Simulation summary

crystal	symmetry	case	theory	remark	result
ICl3F12	Cm	-	DFT (LDA)	doubtful: it includes the strain energy of another functional's geometry	energy of mixing from IF3 and ClF3 in the Cmc21 structure 11.93 meV/atom
rhombohedral zinc indium sulfide	-	substitutional Sb on the S site (next to 3 In), dopant: Sb, 25%	r2SCAN+D3(BJ)	-	lattice constant a 3.848 Å; lattice constant c 39.20 Å; mean distance from the doped site to its 3 nearest neighbours 2.862 Å; change in volume per atom 5.570 %
cesium rubidium palladium chloride (CsRbPdCl₆)	F4̄3m	neutral Rb vacancy, 36-atom supercell, referenced to the pure elements	DFT (LDA)	doubtful: it includes the strain energy of another functional's geometry	formation energy 6.22 eV
GaInSeTe	P3m1	-	PBE+D3(BJ)	-	formation energy -0.37 eV per atom